DFT results

## AlHfF₇ (space group Pnma, orthorhombic)
DFT (r2SCAN) results
theoretical band-gap energy: 7.37 eV

## KLaTe2 (space group R-3m), (10-14) surface
r2SCAN+rVV10 results
surface energy γ: 0.40 J/m2

## Ca₂MgGeO (space group Imma, orthorhombic)
DFT (r2SCAN) results
average volume per atom: 18.9 Å³/atom

## ordered Hf₀.₅Zr₀.₅PdAu₂ (space group P2/c, monoclinic)
hybrid DFT (HSE06) results
theoretical band-gap energy: 0.00 eV